Simulation summary

Sn₂Cl₃Br (Cmcm) by r2SCAN+rVV10 -> atomic volume 33.3 Å³/atom
B₂NP (P4̄m2), pressure: 4 GPa by DD-RSH-CAM -> computed direct band gap 2.204 eV
CaSiSeO₆ (P312) by SevenNet-0 (machine-learned potential) -> lowest Γ-point phonon frequency excluding acoustic modes (imaginary reported as negative) 178.3 cm-1
SrNb₂Ir₂ (I4/mmm) by hybrid DFT (HSE06) -> atomic volume 21.0 Å³/atom
Ca₂AuBi (Immm) by vdW-DF3-opt2 -> atomic volume 26.5 Å³/atom
CaRhSi₃ (I4mm) by DFT (r2SCAN) -> out-of-plane (c-axis) ρλ product 13.74 10⁻¹⁶ Ω m²
TaNb₂W₂Ru (Cmmm) by DFT (PBEsol) -> atomic volume 16.1 Å³/atom
Ta₄W₅ (P3̄m1) by DFT (PBEsol) -> near-Fermi-level density of states (DOS, window half-width ≈ 0.2 eV) 0.636 states/eV per atom, Voigt–Reuss–Hill shear modulus 102.7 GPa, aggregate Young's modulus Y (VRH) 273.4 GPa, single-crystal elastic constant C11 398.8 GPa, single-crystal elastic constant C12 207.7 GPa, single-crystal elastic constant C13 199.7 GPa
La₂PdAl₆ (P3̄m1) by PET-MAD-S 1.6 (machine-learned potential) (remark: without LO-TO splitting) -> highest-frequency Γ mode without LO–TO splitting 278 cm-1
Zn7Se3Te4 (R3m) by PET-MAD-S 1.6 (machine-learned potential) (remark: without LO-TO splitting) -> highest-frequency Γ mode without LO–TO splitting 232 cm-1
alpha-VIr (Cmmm), -2.4% uniaxial strain along [010] by hybrid DFT (HSE06) -> near-Fermi-level density of states (DOS, window half-width ≈ 0.2 eV) 0.144 states/eV per atom, strain energy 9.735 meV per atom, tension-positive uniaxial stress -9.591 GPa
BaSr2Lu4O9 (R3) by DFT (PBEsol) -> orientationally averaged electronic relative permittivity ε_r,∞ 4.208, static refractive index n(0) averaged over directions 2.051, n_e − n_o 0.032